Calculated properties

interstitial O near the interface of SiO2 on the polar faces of Al0.25Ga0.75N, 0.5 Å into the amorphous SiO2 from interface 2, the N face, (000-1), of Al0.25Ga0.75N against SiO2, bonded to 1 Ga + 1 Si at charge +2, bonded to 1 Ga + 1 Si at charge -2 by HSE06 (remark: one site in one model; the defect moves or rebonds away from this site; this method missed its lab check) => Fermi level position above the Al0.25Ga0.75N VBM where the stable charge state changes between +1 and 0 0.97 eV, (+1/0) charge transition level below the CBM of Al0.25Ga0.75N 2.75 eV, E(+1/0) − E_V, with E_V of amorphous SiO2 1.82 eV, conduction band minimum of amorphous SiO2 minus the (+1/0) charge transition level 5.65 eV